| crystal | space group | theory | formation energy [eV/atom] |
|---|---|---|---|
| Ga5AsSb4 | Cm | PET-OMat-S (machine-learned potential) | -0.17 |